Computed values

We ran SevenNet-0 (machine-learned potential) on Ag9NiTa2 (P4/mmm) (cell parameters taken from Ta2Pt9Ni) and found that its Hill shear modulus is 36.44 GPa, its E_Hill is 103.4 GPa, its stiffness matrix element C11 is 238.1 GPa, its stiffness matrix element C12 is 204.6 GPa, its stiffness matrix element C13 is 197.3 GPa and its stiffness matrix element C33 is 234.2 GPa.